First-principles data

Within rev-vdW-DF2, the surface reaction CH₃C(CH)OH_ads → CH₃C(CH)O_ads + H_ads on single-crystal Ir(111) (remark: this method missed its lab check) is found to have an ETS − EIS, with the adsorbed reactant as initial state of 0.54 eV.
Within RPBE//rev-vdW-DF2, the reaction RhCp(CO)2* → Rh(CO)2* + (Cp)* on Rh(111) precovered with 1.9 (Cp) per nm² (1.57 nm² cell) (remark: DFT didn't follow the whole path) is found to have an ETS − EIS, with the adsorbed reactant as initial state of 1.87 eV and an Ea,app (from the gas-phase reactant) of 0.93 eV.
the dissociation step SiCl₂OCH(CH₃)₂(a) → CH₃CH(CH₃)O(a) + SiCl₂(a) on the Si-terminated C49-TiSi₂(021) slab (bulk cell with a < c < b) was studied in optB88-vdW//rev-vdW-DF2 (remark: the same calculation in rev-vdW-DF2 missed its lab check), where its ETS − EIS, with the adsorbed reactant as initial state equals 0.59 eV.
Within RPBE//rev-vdW-DF2, the reaction CH2NH* → CH2N* + H* on Mo(321) is found to have an ETS − EIS, with the adsorbed reactant as initial state of 1.15 eV and an Ea,app (from the gas-phase reactant) of -0.70 eV.
Within r2SCAN+rVV10//rev-vdW-DF2, the reaction Al(CH3)2Cl* → Al(CH3)Cl* + CH3* on Al/Ir-terminated IrAl(110) (remark: the same calculation in rev-vdW-DF2 missed its lab check; only an estimate, as no saddle converged) is found to have an ETS − EIS, with the adsorbed reactant as initial state of 0.23 eV and an Ea,app (from the gas-phase reactant) of -1.97 eV.
H transfer to the surface (SiH₄* → SiH₃* + H*) on the Si-terminated (112) slab of tetragonal MoSi₂ with a preadsorbed O layer of 7.3 atoms nm⁻² (supercell area of 1.24 nm²) was studied in rev-vdW-DF2 (remark: this method missed its lab check on clean surfaces' barriers; the surface itself rearranges; the layer rearranges into a lower form than its reference; the layer has a lower arrangement that the search missed; counts from the reactant's rearranged layer; may include a further rebuilding of the surface), where its ETS − EIS, with the adsorbed reactant as initial state equals 0.70 eV and its activation energy of the reverse reaction from the separately adsorbed products equals 1.88 eV.
the reaction Ta(N(CH3)2)4(NH2)* → Ta(N(CH3)2)4(NH)* + H* on N-terminated ε-TaN(10-11) was studied in RPBE//rev-vdW-DF2, where its ETS − EIS, with the adsorbed reactant as initial state equals 0.65 eV.
the reaction B2* → 2 B* on Co/Si-terminated CoSi(100) was studied in optB88-vdW//rev-vdW-DF2 (remark: the same calculation in rev-vdW-DF2 missed its lab check; the surface itself rearranges; the saddle has no imaginary mode on a rigid slab; a lower path, on which other bonds change too, may exist; the barrier may be far too high, as the path may not begin at the reactant's lowest pose), where its ETS − EIS, with the adsorbed reactant as initial state equals 2.13 eV.
the reaction CHNH2* → CHNH* + H* on Sc/Si-terminated ScSi(010) (axes c < a < b) was studied in RPBE//rev-vdW-DF2, where its ETS − EIS, with the adsorbed reactant as initial state equals 0.84 eV.
Within r2SCAN+rVV10//rev-vdW-DF2, the reaction Al(C2H5)Br* → Al(C2H5)* + Br* on Al-terminated γ-TiAl(110) (remark: the same calculation in rev-vdW-DF2 missed its lab check; the slab's lower magnetic state isn't used) is found to have an ETS − EIS, with the adsorbed reactant as initial state of 0.12 eV.
the SiH* ⟶ H* + Si* dissociation on the Si-terminated (111) facet of CoSi₂ was studied in rev-vdW-DF2 (remark: this method missed its lab check), where its ETS − EIS, with the adsorbed reactant as initial state equals 0.89 eV.
the surface reaction SiH₃I* → SiH₂I* + H* on the Ni-terminated δ-Ni₂Si(100) surface (axes b < a < c) was studied in RPBE//rev-vdW-DF2 (remark: it probably has a faster way to split), where its ETS − EIS, with the adsorbed reactant as initial state equals 0.01 eV and its Ea,app (from the gas-phase reactant) equals -1.37 eV.
Within optB88-vdW//rev-vdW-DF2, the reaction CH2CCH* → CHCCH* + H* on Al-terminated RuAl(100) (remark: the same calculation in rev-vdW-DF2 missed its lab check) is found to have an ETS − EIS, with the adsorbed reactant as initial state of 1.61 eV.
the reaction TiCpCl3* → TiCpCl2* + Cl* on Al-terminated Al3Ti(110) was studied in rev-vdW-DF2 (remark: this method missed its lab check), where its ETS − EIS, with the adsorbed reactant as initial state equals 0.29 eV and its Ea,app (from the gas-phase reactant) equals -0.63 eV.
Within optB88-vdW//rev-vdW-DF2, Ti(NH₂)F₂(ads) → TiF₂(ads) + NH₂(ads) on mixed-terminated (N/Ti) TiN(100) (remark: the same calculation in rev-vdW-DF2 missed its lab check) is found to have an ETS − EIS, with the adsorbed reactant as initial state of 1.26 eV.
Within optB88-vdW//rev-vdW-DF2, *CH₃CCH₃ → *CH₃CCH₂ + *H on the Ni/Si-terminated NiSi(111) facet (remark: the same calculation in rev-vdW-DF2 missed its lab check) is found to have an ETS − EIS, with the adsorbed reactant as initial state of 0.91 eV.
CH₃CH(ads) → CH₃(ads) + CH(ads) on mixed-terminated (Al/Sc) Al₃Sc(111) was studied in r2SCAN+rVV10//rev-vdW-DF2 (remark: the same calculation in rev-vdW-DF2 missed its lab check), where its ETS − EIS, with the adsorbed reactant as initial state equals 1.99 eV.
the surface reaction AlH₂I_ads → AlH₂_ads + I_ads on single-crystal Cu(111) was studied in rev-vdW-DF2 (remark: this method missed its lab check), where its ETS − EIS, with the adsorbed reactant as initial state equals 0.06 eV and its Ea,app (from the gas-phase reactant) equals -1.91 eV.
Within optB88-vdW//rev-vdW-DF2, CH₃CH₂CH₂CH(ads) → CH₃CH₂CH₂C(ads) + H(ads) on Si-terminated Mo₃Si(110) (remark: the same calculation in rev-vdW-DF2 missed its lab check) is found to have an ETS − EIS, with the adsorbed reactant as initial state of 0.42 eV.
Within rev-vdW-DF2, the reaction CHCHCHCHCH* → CHCHCHCCH* + H* on Si-terminated TaSi2(10-12) (remark: this method missed its lab check; the surface itself rearranges) is found to have an ETS − EIS, with the adsorbed reactant as initial state of 0.81 eV.
CH₃OH_ads → CH₂OH_ads + H_ads on silicon-terminated tetragonal WSi₂(112) was studied in rev-vdW-DF2 (remark: this method missed its lab check), where its ETS − EIS, with the adsorbed reactant as initial state equals 1.58 eV and its Ea,app (from the gas-phase reactant) equals 0.87 eV.
Within optB88-vdW//rev-vdW-DF2, the reaction CH3C(C)C(C)CH2* → CH3C(C)C(C)CH* + H* on Ru(10-11) (remark: the same calculation in rev-vdW-DF2 missed its lab check) is found to have an ETS − EIS, with the adsorbed reactant as initial state of 0.80 eV.
Within optB88-vdW//rev-vdW-DF2, the reaction Al(C2H5)(dmap)* → Al(C2H5)* + dmap* on Al/Ni-terminated NiAl(110) (dmap: 1-dimethylamino-2-propoxide) (remark: the same calculation in rev-vdW-DF2 missed its lab check; DFT didn't follow the whole path) is found to have an ETS − EIS, with the adsorbed reactant as initial state of 1.11 eV.
the reaction Al(C2H5)(hfac)* → Al(hfac)* + C2H5* on Al-terminated θ-CuAl2(001) (hfac: hexafluoroacetylacetonate) was studied in rev-vdW-DF2 (remark: this method missed its lab check), where its ETS − EIS, with the adsorbed reactant as initial state equals 1.15 eV.
Within optB88-vdW//rev-vdW-DF2, the elementary step Mo(HN(CH₃)₂)(NH)* → Mo(NH)* + HN(CH₃)₂* over β-Mo₂N(001) with mixed Mo/N termination (remark: the same calculation in rev-vdW-DF2 missed its lab check) is found to have an ETS − EIS, with the adsorbed reactant as initial state of 1.20 eV.
the decomposition CH₃O* → CH₃* + O* over MnP-structured RhSi (011), Si termination, axes b < a < c was studied in RPBE//rev-vdW-DF2, where its ETS − EIS, with the adsorbed reactant as initial state equals 2.38 eV.
the reaction CNC(CH3)NC* → CNC(CH2)NC* + H* on Co(0001) was studied in rev-vdW-DF2 (remark: this method missed its lab check), where its ETS − EIS, with the adsorbed reactant as initial state equals 1.38 eV.
Within optB88-vdW//rev-vdW-DF2, the reaction Al(N(CH3)2)3F* → Al(N(CH3)2)2F* + N(CH3)2* on Al-terminated Al3Ta(110) (remark: the same calculation in rev-vdW-DF2 missed its lab check; the barrier may be too low, as DFT didn't follow the whole path) is found to have an ETS − EIS, with the adsorbed reactant as initial state of 0.32 eV.
Within optB88-vdW//rev-vdW-DF2, the reaction WCp2* → W(cyclo[CCHCHCHCH])(Cp)* + H* on W(110) (remark: the same calculation in rev-vdW-DF2 missed its lab check) is found to have an ETS − EIS, with the adsorbed reactant as initial state of 0.42 eV.
the reaction CH3CH2CH2CH2* → CH3CH2CH2CH* + H* on Ni(111) was studied in r2SCAN+rVV10//rev-vdW-DF2 (remark: the same calculation in rev-vdW-DF2 missed its lab check), where its ETS − EIS, with the adsorbed reactant as initial state equals 0.51 eV.